Calculated properties

r²SCAN+rVV10 predicts that atomic Cl adsorbed on bare Cu(110) (coverage 0.93 per nm²) has a shortest bond from adsorbate Cl to surface Cu of 2.24 Å.